When a 2D form of gamma-PdCl2 (1 layer thick) is calculated with HSE06, the EA is 5.22 eV.